Computed values

According to r2SCAN, Hf2Cu2Ga3 [C2/m] has an average Bader charge of Hf of 1.48 e, an average Bader charge of Cu of -0.68 e and an average Bader charge of Ga of -0.54 e.
At the r2SCAN level, A15 Ta3Sb shows an average Bader charge of Ta of 0.36 e and an average Bader charge of Sb of -1.07 e.
According to r2SCAN, LaPdAuSn2 [P21/m] has an average Bader charge of La of 1.59 e, an average Bader charge of Pd of -1.04 e, an average Bader charge of Au of -0.92 e and an average Bader charge of Sn of 0.18 e.
According to r2SCAN, CaGa2As2 [R-3m] has an average Bader charge of Ca of 1.43 e, an average Bader charge of Ga of 0.54 e and an average Bader charge of As of -1.26 e.
At the r2SCAN level, Co3NiAs12 [R-3] shows an average Bader charge of Co of 0.14 e, an average Bader charge of Ni of 0.10 e and an average Bader charge of As of -0.04 e.
According to r2SCAN, CuGe3Se4 [Pmn21] has an average Bader charge of Cu of 0.44 e, an average Bader charge of Ge of 0.71 e and an average Bader charge of Se of -0.64 e.
At the r2SCAN+rVV10 level, Zn3AsIBr2 [Pm] shows an average Bader charge of Zn of 0.76 e, an average Bader charge of As of -0.76 e, an average Bader charge of I of -0.42 e and an average Bader charge of Br of -0.55 e.
At the r2SCAN+rVV10 level, CsMnInTe3 [C2/c] shows an average Bader charge of Cs of 0.80 e, an average Bader charge of Mn of 0.95 e, an average Bader charge of In of 0.83 e and an average Bader charge of Te of -0.86 e.
At the r2SCAN+rVV10 level, K3Sc3HfSe8 [R-3m] shows an average Bader charge of K of 0.80 e, an average Bader charge of Sc of 1.82 e, an average Bader charge of Hf of 2.13 e and an average Bader charge of Se of -1.25 e.
At the r2SCAN level, Fe5Ge3 [Cmcm] shows an average Bader charge of Fe of 0.24 e and an average Bader charge of Ge of -0.40 e.
At the r2SCAN+U level, BaV3(BO3)4 [P1] shows an average Bader charge of Ba of 1.63 e, an average Bader charge of V of 2.12 e, an average Bader charge of B of 2.41 e and an average Bader charge of O of -1.47 e.
At the r2SCAN level, MgInGa [P-62m] shows an average Bader charge of Mg of 1.50 e, an average Bader charge of In of -0.15 e and an average Bader charge of Ga of -1.35 e.